DFT results

bimolecular gas-phase exchange ZrCl4 + Ga(CH3)3 → Zr(CH3)Cl3 + Ga(CH3)2Cl by PW6B95-D3(BJ)//ωB97X-D3(BJ) (remark: not checked against measurements) → molar reaction enthalpy ΔrH at T = 298 K 34.7 kJ mol⁻¹